When substitutional Pd on the Rh site 0.5 Å below the Si-terminated (011) surface of MnP-type RhSi (axes chosen so that b < a < c) is calculated with RPBE on rescaled rev-vdW-DF2 geometries (remark: the same calculation in rev-vdW-DF2 missed its lab check on pure metals), the Pd_Rh defect formation energy with chemical potentials from solid Pd and solid Rh is 0.23 eV and the E_seg (vs. equivalent site 3.3 Å deep, negative when this site is preferred) is -0.19 eV.

We ran DFT (r2SCAN) on Ga on Ta's site in amorphous Ta39Al14N47 (mean over sites) (remark: not checked against measurements; a learned potential made the glass) and found that its E_f of the substitutional defect relative to bulk Ga and bulk Ta is 2.14 eV.

When a single zirconium atom substituted into the rhodium lattice 3.7 Å beneath the (100) face is calculated with r2SCAN+rVV10 on rescaled rev-vdW-DF2 geometries (remark: the same calculation in rev-vdW-DF2 missed its lab check on pure metals), the Zr_Rh defect formation energy with chemical potentials from solid Zr and solid Rh is -2.09 eV.

When the H_Si defect 3.8 Å beneath the Co/Si-terminated (110) surface of CoSi2 is calculated with BEEF-vdW on rescaled rev-vdW-DF2 geometries (remark: the same calculation in rev-vdW-DF2 missed its lab check on pure metals), the substitutional formation energy of H on the Si site relative to ½ H2(g) and bulk Si is 2.00 eV.

When the Nb_Ni defect 4.2 Å beneath the Al/Ni-terminated (110) surface of NiAl is calculated with r2SCAN+rVV10 on rescaled rev-vdW-DF2 geometries (remark: the same calculation in rev-vdW-DF2 missed its lab check on pure metals), the substitution energy of Nb for Ni relative to solid Nb and ferromagnetic bulk Ni is 2.48 eV.

We ran r2SCAN+rVV10 on rescaled rev-vdW-DF2 geometries on Nb in place of one Si atom in the top plane of the Si-terminated PtSi(011) surface (axes b < a < c) (remark: the same calculation in rev-vdW-DF2 missed its lab check on pure metals; magnetic, but relaxed without spin) and found that its Nb_Si defect formation energy with chemical potentials from solid Nb and solid Si is 2.10 eV and its E_seg (vs. equivalent site 5.1 Å deep, negative when this site is preferred) is 0.17 eV.

We ran r2SCAN+rVV10 on rescaled rev-vdW-DF2 geometries on manganese replacing one host atom in the outermost plane of the ruthenium (10-11) surface (remark: the same calculation in rev-vdW-DF2 missed its lab check on pure metals) and found that its substitutional defect formation energy E_f (μ_Mn from the isolated atom, μ_Ru from the elemental solid) is -4.16 eV and its E_seg (vs. equivalent site 4.4 Å deep, negative when this site is preferred) is -0.75 eV.

We ran PBEsol on r2SCAN geometries on La on Nb's site in amorphous Ni60Nb40 (mean over sites) (remark: not checked against measurements; a learned potential made the glass; only 2 sites gave a value) and found that its E_f of the substitutional defect relative to bulk La and bulk Nb is 1.14 eV.

We ran PBEsol on r2SCAN geometries on Sb substituted at the Zr position in non-crystalline Ru50Zr50 (sample mean, one value per site) (remark: not checked against measurements; a learned potential made the glass; only 1 site gave a value) and found that its E_f of the substitutional defect relative to bulk Sb and bulk Zr is 0.59 eV.

We ran PBEsol on r2SCAN geometries on Ga substituted at the W position in non-crystalline Ta40W35Si25 (sample mean, one value per site) (remark: not checked against measurements; a learned potential made the glass; only 2 sites gave a value) and found that its E_f of the substitutional defect relative to bulk Ga and bulk W is 0.05 eV.

We ran r2SCAN+rVV10 on rescaled rev-vdW-DF2 geometries on substitutional Ni on the Si site 4.6 Å below the Si/Ti-terminated C54-TiSi2(131) surface (cell edges a₀ < b₀ < c₀) (remark: the same calculation in rev-vdW-DF2 missed its lab check on pure metals) and found that its substitutional incorporation energy of Ni from its ferromagnetic elemental solid, with the displaced Si placed in solid Si is 1.25 eV.

When B substituting for one Ni atom in the outermost layer of the ferromagnetic Ni(111) surface is calculated with RPBE on rescaled rev-vdW-DF2 geometries (remark: the same calculation in rev-vdW-DF2 missed its lab check on pure metals), the E_f(B_Ni) vs. BH3(g) − 3/2 H2(g) and FM solid Ni is -0.46 eV and the E_seg (vs. equivalent site 4.0 Å deep, negative when this site is preferred) is -0.45 eV.

We ran r2SCAN+rVV10 on rescaled rev-vdW-DF2 geometries on Sn-substituted ZrSi2(021) (Si-terminated, one Si → Sn, site depth 5.6 Å) (c < a < b setting) (remark: the same calculation in rev-vdW-DF2 missed its lab check on pure metals) and found that its substitutional defect formation energy with chemical potentials from solid α-Sn and solid Si is 1.34 eV.

We ran rev-vdW-DF2 on Pd in place of one Al atom 4.7 Å below the Al-terminated θ-CuAl2(001) surface (remark: this method missed its lab check on pure metals) and found that its Pd_Al defect formation energy with chemical potentials from solid Pd and solid Al is -0.80 eV.

When a single zirconium atom substituted into the copper lattice 2.5 Å beneath the (110) face is calculated with BEEF-vdW on rescaled rev-vdW-DF2 geometries (remark: the same calculation in rev-vdW-DF2 missed its lab check on pure metals), the Zr_Cu defect formation energy with chemical potentials from solid Zr and solid Cu is 0.17 eV and the E_seg (vs. equivalent site 3.7 Å deep, negative when this site is preferred) is -0.28 eV.

When S in place of one Ti atom 0.2 Å below the TiN(100) surface (S relaxes off the site) is calculated with BEEF-vdW on rescaled rev-vdW-DF2 geometries (remark: the same calculation in rev-vdW-DF2 missed its lab check on pure metals; run without spin, though it may be magnetic; metastable, as the impurity lies over 1 eV lower away from the site), the ΔE for host + H2S(g) → host with S replacing one Ti + H2(g) + Ti(s) is 4.53 eV and the E_seg (vs. equivalent site 4.2 Å deep, negative when this site is preferred) is -2.88 eV.